DFT results

Compound, System, Functional, Average effective coordination number of Eu, Average bond distance of Eu to its bonded neighbors [Å], Average effective coordination number of Zr, Average bond distance of Zr to its bonded neighbors [Å], Average effective coordination number of O, Average bond distance of O to its bonded neighbors [Å]
"Pca2₁ ZrO₂ with 6.25% Eu on cation sites, compensated by vacancies on 1.56% of O sites", "0 GPa, Zr₃₀Eu₂O₆₃ quasirandom supercell, single configuration", r2SCAN+rVV10, 6.9, 2.335, 6.6, 2.143, 3.4, 2.149